DFT results

Calculations on Ta2LuLaO8 (C2) with r²SCAN yield a volume of 12.8 Å³/atom.
With GGA-PBEsol, we obtain for ordered Cs0.5Rb0.5GaO2 (I-4) a formation energy of -1.85 eV/atom.
Calculations on Al5NiCo (Cm) with MACE-MPA-0 (machine-learned potential) (remark: without LO-TO splitting) yield a highest zone-center phonon frequency of 383 cm-1.
With rVV10, we obtain for Sn3S3Se2Te (P3m1) a density of states within about 0.2 eV of the Fermi level of 0.451 states/eV per atom.
With GW (G0W0@r2SCAN), we obtain for PbCsBr3 (R-3c) (biaxially strained by +3% in the (0001) plane, cell otherwise fixed) a calculated smallest direct gap of 3.487 eV.
With MACE-MPA-0 (machine-learned potential), we obtain for TiLaAs2 (R-3m) a formation energy of -1.14 eV/atom.
Calculations on CuSrTeF (P4/nmm) (uniaxially strained by -1.2% along [100]) with GGA-PBEsol yield a mean electronic relative permittivity of 6.917 and a long-wavelength refractive index (mean over directions) of 2.630.
With GGA-PBEsol, we obtain for ZnNiPtLa (R3m) a formation energy of -0.62 eV/atom.
Calculations on GaIr2Ti (I4/mmm) with HSE (remark: without LO-TO splitting) yield a highest zone-center phonon frequency of 277 cm-1.
With HSE, we obtain for Cu4NbMg (F-43m) (at the lattice parameters of MgZrCu4) a density of states within about 0.2 eV of the Fermi level of 0.608 states/eV per atom.
With revTPSS, we obtain for Pt3Mg2Si (R-3m) (remark: doubtful: it includes the strain energy of another functional's geometry) a formation energy of -0.80 eV/atom.
With optB86b-vdW, we obtain for spinel In2MgSe4 a volume of 26.2 Å³/atom.
With LAK, we obtain for Sn2GeSi9 (P3m1) (uniaxially strained by +2.4% along [0001]) a volume of 23.5 Å³/atom.
With GGA-PBEsol, we obtain for ordered ZnS0.4Se0.2Te0.4 (R3m) a lowest optical phonon at the zone centre (negative if imaginary) of 32.99 cm⁻¹.
With DFT-LDA, we obtain for NiPdSi4 (R-3m) a volume of 14.2 Å³/atom.
With PET-OMat-S (machine-learned potential), we obtain for AuCuTlRbI4 (C2) (uniaxially strained by -0.5% along [100]) a lowest optical phonon at the zone centre (negative if imaginary) of 16.89 cm⁻¹.